r2SCAN ΔSCF on r2SCAN+rVV10 geometries predicts that an N atom (in C6H4N3; bonded to N and C) of reacted benzotriazole (split into C6H4N3 (on Hf) and H (on O)) on bare monoclinic HfO2(-111) (coverage 0.76 per nm²) (remark: its lab check passed, but had no case like this; other products may be lower) has a core-level N 1s binding energy (from the vacuum level of the adsorbate-free surface, calibrated to one measured line) of 404.18 eV.

HSE06 ΔSCF on r2SCAN+rVV10 geometries predicts that an N atom (in a molecule with no bond to the surface; bonded to H and 2 Si) of intact adsorbed SiMe3(NHSiMe3) on a-Si<sub>3</sub>N<sub>4</sub> with 4.3 NH<sub>2</sub>/nm² and 4.3 NH/nm² (coverage 0.86 per nm²) (remark: its lab check passed, but had no case like this; one small patch, and a learned potential made the glass; the surface is metastable, as it has a lower form) has a core-level N 1s binding energy (from the vacuum level of the adsorbate-free surface, calibrated to one measured line) of 401.48 eV and a core-level N 1s binding-energy shift (relative to the substrate's own line) of 0.40 eV.